bare Rh(111), surface Rh atom (bonded to 9 Rh, and to N of the adsorbate; 0.2 Å above the adsorbate-free surface's top heavy atom) beside intact adsorbed NF3, coverage 1.01 per nm² / r²SCAN on r²SCAN+rVV10 geometries (remark: at best metastable, as a reacted form is lower) / Bader charge of Rh (ground state): 0.09 e / Bader charge of Rh (with the core hole, counting its charge): -0.03 e